First-principles data

Compound; Case; Functional; Remark; Mean initial-state chemical shift in O 1s binding energy with respect to the same sites in the defect-free host [eV]
InGaZnO₄ (amorphous, low density, 5.24 g/cm³); "8 non-hydroxyl O atoms (those within 4 Å of the defect) at interstitial H (charge -1; as a hydroxyl; nearest metals Zn at 2.5 Å, In at 2.7 Å, In at 2.9 Å, Zn at 3.0 Å and In at 3.4 Å)"; DFT (r2SCAN); "not checked against measurements; a learned potential made the glass; the structure isn't a minimum in HSE06; it may ionize in a larger cell; metals trap two of the electrons, and in HSE06 such forms are almost never as stable as charge +1; without the cell's charged background, about 0.2 eV higher per unit of positive charge"; -0.21